| compound | case | method | remark | result |
|---|---|---|---|---|
| Si(111) with one F bonded to every outermost Si atom | etch step (*Si)SiF3 + Cl(g) → *Si• + SiClF3(g) (Cl• breaking the last Si-Si back bond; once the site has reacted with 2 F2), 1.15 nm² cell | transition-state theory on rev-vdW-DF2//r²SCAN+rVV10 | r2SCAN+rVV10 missed its lab check on barriers; an adsorbed atom starts beneath the surface; semilocal DFT tends to lower or remove radicals' barriers | log10 of the first-order rate constant in s⁻¹ for reaction of the adsorbed reactant at 25 °C 11.3; log10 of the first-order rate constant in s⁻¹ for reaction of the adsorbed reactant at 250 °C 11.6 |
| rutile SnO₂(110), hydroxylated with 4.7 terminal OH/nm² and 4.7 bridging OH/nm² | reaction O-H* + O-SnI3* → (O)2SnI2* + HI (later ligand exchange; following O-H* + SnI4 → O-SnI3* + HI; the grafted Sn is bonded to one O and one OH of the surface), 1.29 nm² cell | transition-state theory on HSE06-D3(BJ)//r²SCAN+rVV10 | r2SCAN+rVV10 missed its lab check on barriers; a lower path may exist; sensitive to the slab's thickness; the products lie above the transition state; the saddle may be that of another motion | lg(k/s⁻¹) at 100 °C -1.8; lg(k/s⁻¹) at 200 °C 1.4; lg(k/s⁻¹) at 300 °C 3.5; lg(k/s⁻¹) at 400 °C 4.9 |
| β-Si₃N₄(0001) surface with 6.0 NH₂/nm² and 6.0 NH/nm² | reaction N-ZrCl(NH2)2* + NH3 → N-Zr(NH2)3* + HCl (co-reactant's ligand exchange; following N-H* + ZrCl4 → N-ZrCl3* + HCl and then N-ZrCl3* + NH3 → N-ZrCl2(NH2)* + HCl and then N-ZrCl2(NH2)* + NH3 → N-ZrCl(NH2)2* + HCl; the grafted Zr is bonded to one N and three NH2 of the surface), 1.50 nm² cell | transition-state theory on HSE06-D3(BJ)//r²SCAN+rVV10 | r2SCAN+rVV10 missed its lab check on barriers; the products lie above the transition state | log10 of the first-order rate constant in s⁻¹ for barrier crossing from the adsorbed state at 300 °C 4.4; log10 of the first-order rate constant in s⁻¹ for barrier crossing from the adsorbed state at 400 °C 5.5 |
| SiO₂(101) (α-cristobalite, 4.9 single silanols/nm²) | reaction O-InEt2* + H2O → O-InEt(OH)* + C2H6 (co-reactant's ligand exchange; following O-H* + InEt3 → O-InEt2* + C2H6; the grafted In is bonded to one O and one OH of the surface), 1.63 nm² cell | transition-state theory on r²SCAN+rVV10 | this method missed its lab check on barriers | log10 of the first-order rate constant in s⁻¹ for barrier crossing from the adsorbed state at 300 °C 3.8; log10 of the first-order rate constant in s⁻¹ for barrier crossing from the adsorbed state at 400 °C 5.0 |
| germanium (100) surface in the 2×1 reconstruction with one chlorine atom at each end of every dimer | etch step (*Ge)2(*GeCl)GeCl + HF(g) → (*Ge)2GeClF + *GeHCl (HF breaking the Ge-Ge dimer bond), 1.28 nm² cell | transition-state theory on r²SCAN+rVV10 | this method missed its lab check on barriers | base-10 logarithm of the first-order rate constant in s⁻¹ for reaction of the adsorbed reactant at 25 °C -12.7; base-10 logarithm of the first-order rate constant in s⁻¹ for reaction of the adsorbed reactant at 250 °C -1.9; base-10 logarithm of the first-order rate constant in s⁻¹ for reaction of the adsorbed reactant at 600 °C 3.9 |
| otherwise clean Si(001)-2×1, with its top layer of Ge | reaction SbH* → Sb* + H* (decomposition of an adsorbed fragment; the group's H moves to a surface Ge atom that is two bonds from its site) bridging the two atoms of one dimer (Ge and Ge), 2.36 nm² cell | transition-state theory on RPBE//r²SCAN+rVV10 | r2SCAN+rVV10 missed its lab check on barriers; a spin crossing wasn't calculated; the path was followed in a higher electronic state | log₁₀[k(400 °C)/s⁻¹] for the barrier-crossing step 7.5; log₁₀[k(600 °C)/s⁻¹] for the barrier-crossing step 8.7; log₁₀[k(800 °C)/s⁻¹] for the barrier-crossing step 9.5; log₁₀[k(1000 °C)/s⁻¹] for the barrier-crossing step 10.1 |
| hydroxylated monoclinic ZrO₂ (-111) with a bridging OH density of 4.5 nm⁻² | reaction O-H* + HfCp(NMe2)3 → O-Hf(C5H5)(NMe2)2* + HNMe2 (first ligand exchange), 1.33 nm² cell | transition-state theory on HSE06-D3(BJ)//r²SCAN+rVV10 | r2SCAN+rVV10 missed its lab check on barriers | log10 of the first-order rate constant in s⁻¹ for barrier crossing from the adsorbed state at 100 °C 10.2; log10 of the first-order rate constant in s⁻¹ for barrier crossing from the adsorbed state at 200 °C 10.8; log10 of the first-order rate constant in s⁻¹ for barrier crossing from the adsorbed state at 300 °C 11.2; log10 of the first-order rate constant in s⁻¹ for barrier crossing from the adsorbed state at 400 °C 11.5 |
| bare Cu2O(111) | reaction InMe3 → InMe2* + Me* (dissociative adsorption), 1.24 nm² cell | transition-state theory on HSE06-D3(BJ)//r²SCAN+rVV10 | r2SCAN+rVV10 missed its lab check on barriers; a lower path may exist; a more strongly bound state lies off this path; the gas binds more strongly elsewhere, from where a barrier would be higher; the reference surface relaxed to a lower form; the surface rearranged as it relaxed | log10 of the first-order rate constant in s⁻¹ for barrier crossing from the adsorbed state at 100 °C 10.0; log10 of the first-order rate constant in s⁻¹ for barrier crossing from the adsorbed state at 200 °C 10.5; log10 of the first-order rate constant in s⁻¹ for barrier crossing from the adsorbed state at 300 °C 10.8; log10 of the first-order rate constant in s⁻¹ for barrier crossing from the adsorbed state at 400 °C 11.1 |